Calculated properties

r²SCAN+rVV10 on r²SCAN geometries run on an extra Ga atom in amorphous Si3N4, charge +2, Fermi level at mid-gap, mean over cells' lowest sites (remark: not checked against measurements; a learned potential made the glass; the guest binds to a flaw of the glass in some cells; the glass settled further in some cells; charge or spin leaves the guest in some cells) finished: solution energy (against bulk Ga) = 2.02 eV, solution energy (against a free Ga atom) = -1.01 eV
PBEsol ΔSCF on r²SCAN+rVV10 geometries run on hydroxylated alpha-phase Al2O3 (0001) with 15.3 × 10¹⁴ bridging OH groups per cm², O atom (in CH3O3S, which has no bond to the surface; bonded to S; accepting an H bond from O; one of 2 alike) of reacted MeSO3H (split into CH3O3S (with no bond to the surface) and H (on O)), coverage 0.73 per nm² (remark: its lab check passed, but had no case like this; other products may be lower) finished: core-level O 1s binding energy (from the vacuum level of the adsorbate-free surface, calibrated to one measured line) = 535.96 eV, core-level O 1s binding-energy shift (relative to the substrate's own line) = 1.62 eV
detailed balance with unit sticking on RPBE//rev-vdW-DF2 run on Al(CH3)F2 adsorbed on Rh(211) (remark: the same calculation in rev-vdW-DF2 missed its lab check on binding energies; some starts fell apart, so it may be short-lived) finished: log10 of the desorption rate constant in s⁻¹ (200 °C) = 6.5, log10 of the desorption rate constant in s⁻¹ (300 °C) = 8.3, log10 of the desorption rate constant in s⁻¹ (400 °C) = 9.5
PBEsol + Boltzmann transport with a constant relaxation time run on La4B2CI5 [C2/m], r2SCAN structure, axes b < c < a (remark: the same calculation in r2SCAN missed its lab check on Hall coefficients for a constant mean free path; without dispersion, so weakly bound layers or chains may lie too far apart; a component's sign depends on the scattering that is assumed; so anisotropic that a polycrystal's value can lie far from the mean; numerically unsure, as it hardly conducts in one direction) finished: ordinary weak-field Hall coefficient at 295 K (negative if electron-like) (averaged over directions) = -309 ×10⁻¹⁰ m³/C
ωB97M-V//ωB97X-D3(BJ) run on the gas-phase dissociation GeCl3(NHtBu)⁺ → GeCl2(NHtBu)⁺ + Cl (remark: not checked against measurements; the ion is at best metastable) finished: dissociation energy at 0 K = 2.37 eV
PBE0-D3(BJ) on r²SCAN+rVV10 geometries run on amorphous Si2N2O network, one Ar atom, at one cell's bottleneck, in a ring of 5 Si, 4 N and 1 O atoms, centred 2.05 Å from the nearest atom of the undisturbed glass, closest contact Ar to Si 2.43 Å (remark: not checked against measurements; a learned potential made the glass) finished: barrier to permeation (highest point of the easiest path through the glass, relative to the free gas) = 4.76 eV, barrier to diffusion (highest point of the easiest path through the glass, relative to the lowest site) = 4.22 eV
HSE06-D3(BJ)//r²SCAN+rVV10 run on amorphous SiO2 with 4.1 OH per 100 Å² of surface, reaction O-H* + HfI4 → O-HfI3* + HI at a full inhibitor layer of (dimethylamino)trimethylsilane (bound by SiMe3(NMe2) + H* → SiC3H9* + C2H7N; 2.8 per nm²), 1.45 nm² cell (remark: not checked against measurements; an unconfirmed saddle; one patch of a glass that a learned potential made; the slab has a lower form) finished: transition-state energy (relative to the separated reactants) = 1.22 eV, activation barrier (from the adsorbed state) = 1.89 eV, shift of the transition-state energy by the inhibitor (inhibited less uninhibited surface, each at its best site) = 2.16 eV
HSE06-D3(BJ)//r²SCAN+rVV10 run on amorphous HfO2 with 6.7 OH per 100 Å² of surface, reaction [C2F3O2]* + HfCl4 → Cl* + [C2F3O2]HfCl3* at a full inhibitor layer of CF3COOH (bound by CF3COOH + OH* → C2O2F3* + H2O; 4.2 per nm²), less one molecule per cell,, 1.19 nm² cell (remark: not checked against measurements; one patch of a glass that a learned potential made) finished: reaction energy (from the separated reactants to the adsorbed products) = -0.50 eV
r²SCAN+rVV10 run on amorphous ZrO2 network, one N2 molecule, at one cell's bottleneck, centred 1.51 Å from the nearest atom of the undisturbed glass, closest contact N to O 2.03 Å (remark: a learned potential made the glass; for the intact gas, which may also react with the glass; one of the path's saddles is unconfirmed, so the barrier may be too low; a lower path may be missing) finished: length of the hop over the barrier = 0.9 Å, largest net move of an atom of the glass in the hop over the barrier = 0.4 Å, barrier of that single hop from its shallower side (at coarser settings) = 0.20 eV, barrier of that single hop from its deeper side (at coarser settings) = 0.74 eV
binary-encounter-Bethe (BEB) theory on Hartree-Fock orbitals with an ωB97M-V threshold run on gaseous Se(vinyl), name: vinylselenium (remark: not checked against measurements) finished: electron-impact ionization rate coefficient (Maxwellian electrons, kT = 2 eV) = 4.3e-16 m³/s, electron-impact ionization rate coefficient (Maxwellian electrons, kT = 3 eV) = 2.9e-15 m³/s, electron-impact ionization rate coefficient (Maxwellian electrons, kT = 5 eV) = 1.6e-14 m³/s, electron-impact ionization rate coefficient (Maxwellian electrons, kT = 10 eV) = 7.2e-14 m³/s
transition-state theory with Eckart tunneling on PBE0-D3(BJ)//ωB97X-D3(BJ) run on gas-phase oxidative addition RhCp(CO) + CH3CH2I → Rh(C2H5)CpI(CO) (remark: the same calculation in ωB97M-V missed its lab check on rates; overstated, as the saddle lies below the reactants; may be far slower at low pressure; backside and radical paths weren't searched) finished: log10 of the rate constant in cm³ molecule⁻¹ s⁻¹ (100 °C, high-pressure limit) = -11.5, log10 of the rate constant in cm³ molecule⁻¹ s⁻¹ (200 °C, high-pressure limit) = -12.4, log10 of the rate constant in cm³ molecule⁻¹ s⁻¹ (300 °C, high-pressure limit) = -12.9, log10 of the rate constant in cm³ molecule⁻¹ s⁻¹ (400 °C, high-pressure limit) = -13.2
HSE06 ΔSCF run on Al2O3 on Al0.25Ga0.75N(0001), O atom (bonded to 3 Al at 1.86 to 1.91 Å; 2.4 Å from the defect's centre; 1.3 Å into the amorphous Al2O3 from the interface at the N face (000-1) of Al0.25Ga0.75N) at an O vacancy (charge +2; 3.2 Å into the amorphous Al2O3 from the interface at the N face (000-1) of Al0.25Ga0.75N) in a stack (remark: atoms' shifts narrowly missed their lab check; one small model of the interface; the glass has partly ordered; includes a wider rearrangement of the stack; atoms move off their sites; not converged with the cell's size) finished: core-level O 1s binding-energy shift (relative to the mean line inside the amorphous Al2O3 without the defect) = 1.05 eV
r²SCAN run on amorphous form of InGaZnO4, In atom (bonded to 6 O; 3.48 Å from the defect) at interstitial H (charge +1; as a hydroxyl; nearest metals In at 2.4 Å, Zn at 2.5 Å, Zn at 2.6 Å, In at 2.6 Å and Ga at 2.7 Å) (remark: such values missed their lab check, which had only other elements; a learned potential made the glass) finished: quadrupole coupling C_Q of ¹¹⁵In = 196 MHz, field-gradient asymmetry η = 0.59
PBEsol ΔSCF on r²SCAN+rVV10 geometries run on clean Cu(111), Cl atom (in ClSn; bonded to Sn, and to 2 Cu of the surface) of reacted SnCl4 (split into Cl2Sn (on Cu) and 2 × Cl (on Cu)), coverage 1.14 per nm² (remark: its lab check passed, but had no case like this; other products may be lower) finished: core-level Cl 2p3/2 binding energy (from the Fermi level, calibrated to one measured line) = 198.35 eV
HSE run on N_O defect in a-In-Ga-Zn-O with a cation ratio of In:Ga:Zn = 2:2:1, at an O site originally bonded to In at 2.10 Å, In at 2.11 Å, In at 2.16 Å, In at 2.65 Å (remark: a learned potential made the glass; not checked against measurements, and a related check on crystals missed; one site in one model) finished: transition level above valence band (+1/-1) = 1.29 eV
PBE0-D3(BJ) run on gaseous Zr(nPr)(OMe)3 finished: Zr-C distance (centre to ligand) = 2.242 Å, Zr-O distance (centre to ligand) = 1.922 Å, intrinsic atomic orbital charge on the central Zr = 1.55 e, Bader charge on the central Zr = 2.51 e
CCSD(T)//ωB97X-D3(BJ) run on the gas-phase ion-pair formation e⁻ + SnH3(NMe2) → SnH3⁻ + NMe2⁺ + e⁻ (remark: not checked against measurements; a ground state's spin is unsure; the ion is taken intact, though it has a lower isomer) finished: thermochemical threshold energy at 0 K = 9.68 eV
PBE0-D3(BJ) run on gaseous PH3 finished: P-H distance = 1.42 Å
PBEsol ΔSCF on r²SCAN+rVV10 geometries run on clean Co(0001), Si atom (in C3H7ClSi; bonded to C and Cl, and to 2 Co of the surface) of reacted Si(nPr)Cl3 (split into C3H7ClSi (on Co) and 2 × Cl (on Co)), coverage 1.19 per nm² (remark: its lab check passed, but had no case like this; other products may be lower) finished: core-level Si 2p3/2 binding energy (from the Fermi level, calibrated to one measured line) = 99.96 eV
LAK on r²SCAN geometries run on amorphous In-Ga-Zn oxide (In:Ga:Zn = 4:1:1), In atom (neighbours O at 2.01, 2.06, 2.20, 2.22 and 2.36 Å; nearest metal In at 3.08 Å; 2.27 Å from the defect) at an O vacancy (charge +1; the missing O was bonded to 1 In, 1 Ga and 2 Zn; nearest metals Ga at 1.8 Å, In at 2.3 Å, Zn at 2.3 Å, Zn at 2.5 Å and Zn at 3.4 Å) (remark: a learned potential made the glass; it may ionize in a larger cell; this form is never the stable one in HSE06) finished: net s spin on the atom (in its PAW sphere) = 0.006 electrons, net p spin on the atom (in its PAW sphere) = 0.013 electrons, net d spin on the atom (in its PAW sphere) = 0.010 electrons
PW6B95-D3(BJ)//ωB97X-D3(BJ) run on oxidative addition reaction Mo(CO)5 + CH3OH → MoH(CH3O)(CO)5 in the gas phase (remark: the same calculation in ωB97M-V missed its lab check on transition metals' reaction enthalpies) finished: reaction enthalpy at 298 K = 28.4 kJ/mol
r²SCAN+rVV10//rev-vdW-DF2 run on the reaction Al(N(CH3)2)3Cl* → Al(N(CH3)2)2Cl* + N(CH3)2* on Al-terminated θ-CuAl2(001) (remark: the same calculation in rev-vdW-DF2 missed its lab check) finished: activation barrier from the adsorbed reactant = 0.61 eV
RPBE on rescaled rev-vdW-DF2 geometries run on Si-terminated CoSi2(111) with one Co atom 0.7 Å below the surface replaced by Sc, Sc relaxes off the site (remark: the same calculation in rev-vdW-DF2 missed its lab check on pure metals; the thin clean slab is slightly more stable with its upper planes slid; metastable, as a structure with a displaced host atom lies lower; reference state: a host atom moved far off its site) finished: segregation energy (from the like site 3.8 Å deep, negative if this site is favored) = -1.12 eV
HSE06 on r²SCAN geometries run on amorphous 1:1:2 indium-gallium-zinc oxide, O atom (bonded to 1 In and 3 Zn; 2.52 Å from the defect) at an O vacancy (charge 0; the missing O was bonded to 2 In and 2 Zn; nearest metals Zn at 1.7 Å, In at 1.8 Å, In at 2.5 Å, Zn at 2.6 Å and Zn at 3.5 Å) (remark: such values missed their lab check; a learned potential made the glass) finished: quadrupole coupling C_Q of ¹⁷O = 2.35 MHz